{"compound": "GaPd2", "space_group": "Pnma", "method": "PBE", "crystal density [g cm⁻³]": 10.40, "ΔE vs. competing phases [meV atom⁻¹]": -31, "atomization energy per atom [eV/atom]": 3.98, "density of states at the Fermi energy [per eV per atom]": 0.43}
{"compound": "Cu2O5As", "space_group": "C2/m", "method": "r2SCAN", "crystal density [g cm⁻³]": 4.73, "atomization energy per atom [eV/atom]": 4.02}
{"compound": "CuBiSe2", "space_group": "Pnma", "method": "r²SCAN+rVV10", "crystal density [g cm⁻³]": 7.28, "ΔE vs. competing phases [meV atom⁻¹]": 26, "atomization energy per atom [eV/atom]": 3.33}
{"compound": "BaIr2Si2", "space_group": "P21/c", "method": "r²SCAN+rVV10", "crystal density [g cm⁻³]": 9.42, "ΔE vs. competing phases [meV atom⁻¹]": -126, "atomization energy per atom [eV/atom]": 6.35, "density of states at the Fermi energy [per eV per atom]": 0.31}